First-principles data

Within PBEsol, the band of the rock of CH3 bonded to C (the higher in wavenumber of 2 such; one mode per cell) at the reacting site after the step O-H* + Hf(MeCp)2Me(OMe) → O-Hf(MeCp)Me(OMe)* + MeCpH on OH-terminated α-cristobalite SiO2(101) with 4.9 single Si-OH groups per nm² (1.6 nm² cell) (remark: not checked against measurements; the product may have lower forms; rough, from few k-points) is found to have an in-plane infrared intensity Ix + Iy per cell of 0.7 km/mol.